Calculated properties

Calculations on CrFeZnGa in P4mm with PBE+rVV10L yield a density of states at the Fermi level of 0.501 states/eV per atom, a mean Fermi velocity of 2.637 10⁵ m/s, a spin polarisation near the Fermi level of -32.72 % and a largest spin moment on one atom of 2.798 μB.

With PBE, we obtain for FeHfSe in F-43m (+2.4% uniaxial strain along [111], other dimensions held) a density of states at the Fermi level of 0.186 states/eV per atom, a mean Fermi velocity of 2.161 10⁵ m/s, an energy relative to the unstrained cell of 6.641 meV/atom and a uniaxial stress, positive in tension of 4.891 GPa.